Task: estimate the PBE result for Pb8CdAu [C222] (on the lattice of AuCdSn8) (remark: doubtful).
Answer: DOS within ~0.2 eV of E_F 0.337 states/eV per atom

Q: What does r2SCAN give for V2Hf2Pb4O13 [Imm2]?
A: The magnetization M is 0.00 Bohr magnetons per atom.

Task: estimate the PBE result for W2Nb3Si3 [P6_3/mcm] (on the lattice of Zr3W2Si3).
Answer: DOS within ~0.4 eV of E_F 0.779 states/eV per atom

Q: What does rVV10 give for β-tridymite silica?
A: The E_form is -2.85 eV atom⁻¹.
In the lab, SiO2 (alpha quartz, P3121) shows a formation enthalpy of -910.7 kJ/mol, or -3.146 eV/atom (single crystal, 298.15 K).